Calculated properties

crystal & symmetry & method & remark & result \\
\hline
rhombohedral sodium azide (NaN$_3$) & R$\bar{3}$m, no. 166 & DFT (LDA) & - & atomic volume 13 A^3/atom \\
rhombohedral RbO$_3$Cl & R3m, no. 160 & DFT-PBEsol & - & Voigt–Reuss–Hill shear modulus 9.05 GPa; Young's modulus (Voigt–Reuss–Hill average) 22.65 GPa; elastic constant C$_{11}$ 37.55 GPa; elastic constant C$_{12}$ 12.37 GPa; elastic constant C$_{13}$ 11.68 GPa \\
anti-CdI2-type silver oxide & - & DFT-r2SCAN & - & resistivity ρ at 300 K 37 μΩ·cm \\
half-Heusler TiCoAs & - & PET-OMat-S+D3(BJ) (machine-learned potential) & without LO-TO splitting & maximum zone-center phonon frequency (no LO-TO splitting) 296 1/cm \\